crystal  system  theory  remark  IR band intensity per simulation cell (electric field along the surface normal) [km/mol]
Si(100)-(2×1):H with one H bonded to each Si of every dimer  band of the antisymmetric deformation of CH3 bonded to C (mixed with the scissor of CH2 bonded to C and N; antisymmetric deformation of CH3 bonded to N; 7 modes per cell) at the reacting site after the step Si-H* + Hf(NEtMe)4 → Si-Hf(NEtMe)3* + HNEtMe, 1.2 nm² surface cell  PBEsol  not checked against measurements; the product may have lower forms  3.1